HSE run on V2IrC, (11-20) film, about 7 Å thick (on the ordered crystal's own axes), with Ru for the outermost Ir finished: density of states within about 0.2 eV of the Fermi energy = 0.500 states/eV per atom
SG4 run on ZrNi2Al5 in I4/mmm, (100) surface, 6.0 Å film finished: density of states within about 0.2 eV of the Fermi energy = 0.444 states/eV per atom
HSE run on RhPtCu2 in R3m, (11-20) surface, 6.6 Å film (remark: doubtful) finished: density of states within about 0.2 eV of the Fermi energy = 0.505 states/eV per atom
HSE run on rhombohedral Pt2PdSi4 in R-3m, (10-11) surface plane, 9.9 Å film finished: density of states within about 0.2 eV of the Fermi energy = 0.349 states/eV per atom
r²SCAN run on tetragonal Pt2NiCu3 in I41/amd, (001) surface plane, 22.0 Å film finished: density of states within about 0.2 eV of the Fermi energy = 0.865 states/eV per atom
HSE run on CaBe2Ge2-type SrPd2Sb2, (100) surface plane, 11.6 Å film finished: density of states within about 0.2 eV of the Fermi energy = 0.366 states/eV per atom
r²SCAN run on MgIn2As2, slab cut parallel to the (10-10) plane, about 10 Å thick (on the ordered crystal's own axes), with Ga for the outermost In (remark: doubtful) finished: density of states within about 0.2 eV of the Fermi energy = 0.553 states/eV per atom
TM run on tetragonal Ca2MgRh2 in P4/mbm, (100) surface plane, 10.4 Å film finished: density of states within about 0.2 eV of the Fermi energy = 0.499 states/eV per atom
r2SCAN+SOC run on tetragonal MgInSnBi in P4mm, (110) surface plane, 7.3 Å film finished: density of states within about 0.2 eV of the Fermi energy = 0.545 states/eV per atom
TASK run on Ni2CuIn in I-4m2 finished: density of states within about 0.2 eV of the Fermi energy = 0.526 states/eV per atom, average vF = 5.481 10⁵ m/s
mBEEF run on orthorhombic Mg8Au3Sn2 in Cmmm, (010) surface plane, 6.8 Å film finished: density of states within about 0.2 eV of the Fermi energy = 0.413 states/eV per atom
rVV10 run on ZrVSe4 in P2/m, sheet, 1 layer finished: density of states within about 0.2 eV of the Fermi energy = 0.494 states/eV per atom, spin polarization ratio near the Fermi energy = 80.66 %, maximum site-projected spin moment = 1.232 Bohr magnetons
r2SCAN+rVV10 run on orthorhombic ZrCoGe in Pnma, (010) surface plane, 9.7 Å film finished: density of states within about 0.2 eV of the Fermi energy = 0.791 states/eV per atom
r²SCAN run on trigonal Fe5Ge in P-3m1 finished: density of states within about 0.2 eV of the Fermi energy = 0.586 states/eV per atom, spin polarization ratio near the Fermi energy = -44.59 %, maximum site-projected spin moment = 2.788 Bohr magnetons
WC run on tetragonal Zr2TiZn3 in P4/mmm finished: density of states within about 0.2 eV of the Fermi energy = 0.351 states/eV per atom
BEEF-vdW run on monoclinic Y2PdGa2 in C2/m finished: density of states within about 0.2 eV of the Fermi energy = 0.735 states/eV per atom
GGA-PBEsol run on monoclinic Pt4CuGa in C2/m finished: density of states within about 0.2 eV of the Fermi energy = 0.492 states/eV per atom, Voigt–Reuss–Hill shear modulus = 73.99 GPa, Young's modulus (Voigt–Reuss–Hill average) = 201.5 GPa, isotropic Poisson ratio (VRH) = 0.362, polycrystalline P-wave velocity = 4.375 km/s, transverse wave speed cT in a polycrystalline solid = 2.036 km/s
GGA-PBEsol run on monoclinic K2IrCl2Br4 in C2/m, (110) surface plane, 11.5 Å film finished: density of states within about 0.2 eV of the Fermi energy = 0.743 states/eV per atom, spin polarization ratio near the Fermi energy = -58.42 %, maximum site-projected spin moment = 0.515 Bohr magnetons
HSE run on Ca2Ag, slab cut parallel to the (10-10) plane, about 7 Å thick, with La for the outermost Ca finished: density of states within about 0.2 eV of the Fermi energy = 0.960 states/eV per atom
HSE run on MnGe2 in I4/mcm finished: density of states within about 0.2 eV of the Fermi energy = 0.361 states/eV per atom, spin polarization ratio near the Fermi energy = -17.74 %, maximum site-projected spin moment = 3.188 Bohr magnetons
HSE run on rhombohedral Pt2NiAl4 in R-3m, (10-10) surface plane, 6.0 Å film finished: density of states within about 0.2 eV of the Fermi energy = 0.296 states/eV per atom
GGA-PBEsol run on cubic TiNb2V in F-43m, (110) surface plane, 9.0 Å film finished: density of states within about 0.2 eV of the Fermi energy = 1.655 states/eV per atom, spin polarization ratio near the Fermi energy = -5.40 %, maximum site-projected spin moment = 0.965 Bohr magnetons
HSE run on Rh4NiIn5 in P4/mmm, (110) surface, 8.8 Å film finished: density of states within about 0.2 eV of the Fermi energy = 0.424 states/eV per atom
r2SCAN+rVV10 run on monoclinic Pt3SSe2Te3 in Cm, two-dimensional crystal, 2 layers finished: density of states within about 0.2 eV of the Fermi energy = 0.223 states/eV per atom